{"formula": "Bi3S3ScTe3", "sg": "Pm", "xc": "r²SCAN+rVV10", "calculated smallest direct gap [eV]": 1.281}